First-principles data

Compound, System, Method, Remark, Barrier for reaching the tetragonal structure [meV per formula unit]
"Pca2_1 ZrO2:(Gd,Ge) with 12.5% Gd and 6.25% Ge on the cation sublattice and 3.12% charge-compensating V_O on the O sublattice", "stress-free, one quasi-random Zr26Gd4Ge2O62 cell, uniform polarization reversal through the tetragonal structure", r2SCAN+rVV10, not checked against measurements; the polar phase is strongly distorted; the tetragonal structure is distorted; the reversed state isn't stable, 9.6